Mo(110) surface reaction step Al(CH$_3$)$_2$(s) + MoCl$_5$(s) → Al(CH$_3$)$_2$Cl(s) + MoCl$_4$(s), with (s) denoting an adsorbed surface species by r2SCAN+rVV10//rev-vdW-DF2 (remark: this method puts whole depositions too far uphill) → reaction energy for separately adsorbed reactants and products -0.91 eV
diamond cubic silicon, divacancy ($\mathrm{V_{Si}}$–$\mathrm{V_{Si}}$), charge -1, spin 1/2, about Cs symmetry, nucleus: Si with 3 Si at 2.34 to 2.35 Å, 5.89 Å from the atom with the most spin by PBEsol on HSE06 geometries (remark: the ground state is unsure; may not be the lowest state of this charge; another electronic state than HSE06's; may be spin-contaminated; not the lowest state that a search found; the isotropic part lacks core polarization) → isotropic ²⁹Si hyperfine parameter A$_{iso}$ 12.0 MHz, b(²⁹Si) (A∥ = a + 2b) 1.57 MHz
amorphous indium gallium oxide with an atomic In:Ga ratio of 1:2, Ga atom (neighbours O at 1.80, 1.84, 1.99 and 2.05 Å; H at 1.68 Å; nearest metal Ga at 2.79 Å; 1.68 Å from the defect) at an O vacancy holding one H (charge -1; as H on metal; the missing O was bonded to 4 Ga; nearest metals Ga at 1.7 Å, Ga at 2.0 Å, Ga at 2.2 Å, Ga at 2.2 Å and Ga at 3.3 Å) by LAK on r2SCAN geometries (remark: such values missed their lab check; a learned potential made the glass; it may ionize in a larger cell; metals trap two of the electrons, and in HSE06 such forms are almost never as stable as charge +1) → ⁷¹Ga quadrupole coupling constant (C_Q) -23.6 MHz, EFG tensor asymmetry 0.35
F substituting for O in a stack of amorphous SiO$_2$ sandwiched between TiN(001) electrodes, with 1.7 nm⁻² of excess O, 2.0 Å from the electrode's outer plane at interface 1, at a site bonded to 2 Si + 1 Ti, 8.6×10¹³ per cm² by HSE06 (remark: one site in one model; not checked against measurements) → defect formation energy, E$_F$ set by the metal electrode, μ from the total energies of the F$_2$ and O$_2$ molecules 0.78 eV
hydroxylated α-cristobalite SiO$_2$(101) (single silanols, 4.9 OH/nm²), surface O atom (bonded to H and Si, and to Zn of the adsorbate; 0.1 Å below the adsorbate-free surface's top heavy atom) beside the adsorbed product of the step Zn-O-H* + Hf(NMe2)4 → Zn-O-Hf(NMe2)3* + HNMe2 (earlier: ZnMe2 binds at O-H and loses Me as CH4, then H2O replaces the grafted group's Me with OH, releasing CH4), coverage 0.61 per nm² by HSE06 ΔSCF on r2SCAN+rVV10 geometries (remark: its lab check passed, but had no case like this; the product may have lower forms) → O 1s binding energy (referenced to the vacuum level of the adsorbate-free surface, calibrated to one measured line) 539.23 eV, O 1s CLS relative to the substrate component 1.28 eV
gas-phase ion-pair formation e⁻ + TaMeCl4 → TaCl4⁺ + CH3⁻ + e⁻ by PBE0-D3(BJ)//ωB97X-D3(BJ) (remark: not checked against measurements) → thermochemical threshold E$_{th}$(0 K) 9.52 eV
freestanding HfO$_2$ membrane with (010) faces and 6 cation layers, derived from the polar oIII polymorph (Pca2_1), polar axis c, at +1.5% biaxial strain, bare by LDA on r2SCAN+rVV10 geometries (remark: not checked against measurements; it may have no barrier to the lower form; only metastable) → surface formation energy (mean of both faces, relative to the equally strained crystal) 2.03 J/m2, E$_{rel}$ (ref. bulk m-phase, P21/c, at zero strain) 661.7 meV per cation, absolute difference in E$_{vac}$ between the top and bottom surfaces 0.00 eV
gaseous WO2Me⁻, singlet, anion of: methyldioxotungsten by ωB97X-D3(BJ) → E$_{ZPE}$ 1.072 eV, harmonic frequency of the softest vibrational mode 98 cm^-1, largest harmonic wavenumber 3146 cm^-1
gaseous Mo(cod), name: (1,5-cyclooctadiene)molybdenum by ωB97M-V//ωB97X-D3(BJ) (remark: not checked against measurements; a ground state's spin is unsure; spin-contaminated) → adiabatic electron affinity EA_ad 0.50 eV, vertical photodetachment energy of the anion 0.46 eV
YRhGe (space group Pnma), r2SCAN structure, axes b < a < c by r2SCAN → areal ballistic conductance for transport normal to the (111) plane 0.360 ×10¹⁵ S/m²
gaseous Zn(NMe2), name: (dimethylamido)zinc by B2GP-PLYP-D3(BJ)//ωB97X-D3(BJ) (remark: not checked against measurements) → vertical ionization energy 7.51 eV, adiabatic IE 7.25 eV, vertical electron affinity (VEA) 1.15 eV, adiabatic electron affinity EA_ad 1.35 eV, vertical photodetachment energy of the anion 1.55 eV
the gas-phase dissociative electron attachment e⁻ + 2-C4F6 → CF3CC⁻ + CF3, parent molecule: hexafluoro-2-butyne by B2GP-PLYP-D3(BJ)//ωB97X-D3(BJ) (remark: not checked against measurements) → thermochemical threshold E$_{th}$(0 K) 1.29 eV
niobium–tantalum neutral-atom pair in isolation, lowest electronic state found, relative to the separate atoms by scalar-relativistic PBE0 (remark: not checked against measurements; lacks spin-orbit coupling, which matters here) → E$_{int}$ at R = 1.8 Å -1.252 eV, E$_{int}$ at R = 2 Å -3.403 eV
monoclinic ZrO2 (space group P21/c), Er on Zr's site, with the pure elements as reservoirs by HSE06 (remark: a hybrid suits this metal reservoir poorly; the guest's 4f shell is frozen; not checked against measurements) → ΔH$_f$ (E$_F$ = E$_{VBM}$ + E$_g$/2) 1.04 eV, equilibrium charge state for a mid-gap Fermi level -1 e, formation energy at the VBM for charge state -1 3.67 eV
pseudomorphic Fe/Ti(0001), 2 monolayers by r2SCAN+rVV10 (remark: the slab's magnetism may be an artefact) → work function 4.11 eV, shortest bond from the contact layer to a substrate Ti atom 2.64 Å, unsigned Hirshfeld spin moment per atom in the outermost layer 3.19 μ_B, d-band centre of the outermost atomic layer, referenced to the Fermi energy -1.27 eV
TiAl3-type Pd$_3$Ta, averaged over orientations, single crystal with fully diffuse surfaces by r2SCAN + spin-orbit coupling + a Boltzmann size-effect model (remark: not checked against measurements; its bulk resistivity comes from a calculation that missed its lab check) → electrical resistivity at T = 295 K for a square cross-section interconnect line with 5 nm width 41.9 uOhm cm, electrical resistivity at T = 295 K for a square cross-section interconnect line with 10 nm width 26.2 uOhm cm, electrical resistivity at T = 295 K for a square cross-section interconnect line with 20 nm width 18.1 uOhm cm, electrical resistivity at T = 295 K for a square cross-section interconnect line with 50 nm width 13.4 uOhm cm
aqueous Si(OH)F$_2$-OSiH$_3$ + HF$_2$⁻ reaction (Si–O cleavage, SiO$_2$ cluster model), 2 further explicit waters, etchant at 1 mol/L, associative path by ωB97M-V/SMD//B3LYP-D4 (remark: this method missed its lab check; the change with temperature is unreliable) → overall free-energy barrier ΔG‡ (80 °C, largest climb from the reactants or any earlier minimum) 41.1 kJ/mol, log10(k$_{Eyring}$/s⁻¹) per bond at 80 °C with 1 mol/L etchant 6.8
hexagonal close-packed Ru(10$\bar{1}$1) with one N adsorbate per cell, cut with its top layer 0.34 Å above the next, 105 Å² surface cell by LAK + Boltzmann transport (remark: the same calculation in r2SCAN missed its lab check) → non-specularity 1 − p of electron scattering (0 if specular) 0.678, surface-scattering contribution to the resistivity–thickness product per surface, thick-film limit, averaged over current directions 6.10 μΩ cm nm, thickness-normalized surface resistivity contribution, Δρ·t per surface, thick film, [1$\bar{2}$10] current direction 5.58 μΩ cm nm, thickness-normalized surface resistivity contribution, Δρ·t per surface, thick film, [10$\bar{1}$$\bar{2}$] current direction 6.61 μΩ cm nm, diffuse surface scattering cross section per defect 16.1 Å², surface-defect resistivity increase times thickness, referred to the clean surface, per 1 nm⁻² of defects 1.45 μΩ cm nm
gaseous Si(CH2Ph)Cl2, name: (benzyl)dichlorosilicon by ωB97M-V//ωB97X-D3(BJ) (remark: not checked against measurements) → adiabatic ionization energy (AIE) including structural rearrangement of the cation 6.62 eV
bare NiSi(010), in the setting Pnma, whose b is the shortest axis, Cl atom (in Cl4W; bonded to W; one of 2 alike) of reacted WCl6 (split into Cl4W (on Ni and Si) and 2 × Cl (on Si)), coverage 0.89 per nm² by r2SCAN ΔSCF on r2SCAN+rVV10 geometries (remark: not checked against measurements; the thin slab distorts; the surface is metastable, as it has a lower form; other products may be lower) → chemical shift of the chlorine 2p3/2 binding energy relative to chlorine bonded to tungsten in WCl$_6$ vapour, corrected by adding the work function of the adsorbate-free surface -3.00 eV, ΔBE_initial(Cl 2p3/2) vs. Cl bonded to W in WCl$_6$(g), with Φ of the adsorbate-free surface added -0.93 eV, Cl 2p3/2 BE shift due to final-state effects, referenced to Cl bound to W in WCl$_6$ vapor (WF of the adsorbate-free surface added to the BE) -2.07 eV
gaseous TaF2, name: tantalum difluoride by binary-encounter-Bethe (BEB) theory on Hartree-Fock orbitals with an ωB97M-V threshold (remark: not checked against measurements; Hartree-Fock's electronic state may differ from DFT's; a ground state's spin is unsure) → σ$_{max}$ (total electron-impact ionization) 6.54 Å², peak position of the electron-impact ionization cross section 88 eV
an isolated pair of neutral Zn and Os atoms, lowest electronic state found, spin-unrestricted by scalar-relativistic r2SCAN → net number of unpaired electrons at 2.4 Å 4
clean W(110) surface, reaction HfCl4 → HfCl3* + Cl* at a full inhibitor layer of ethanethiol (bound by EtSH → C2H5S* + ½ H2; 6.1 per nm²), 1.48 nm² cell, gas at 10 Pa by transition-state theory on optB88-vdW//r2SCAN+rVV10 (remark: not checked against measurements; a product has no bond to the surface, and might desorb; an unconfirmed saddle; other bonds change too; the inhibitors move aside, over an unknown barrier; the product can fall back, so it assumes a further step that takes 1 s; with estimated vibrations) → log10 of the site-normalized net reaction rate in s⁻¹ at 150 °C, with competing channels neglected -3.0, log10 of the site-normalized net reaction rate in s⁻¹ at 250 °C, with competing channels neglected -5.1, log10 of the site-normalized net reaction rate in s⁻¹ at 350 °C, with competing channels neglected -6.5
CH$_3$CH$_2$NHCH$_3$* → CH$_3$NHCH$_2$CH$_2$* + H* on Ni(111) by r2SCAN+rVV10//rev-vdW-DF2 (remark: not checked against measurements) → reaction energy for separately adsorbed reactants and products 0.03 eV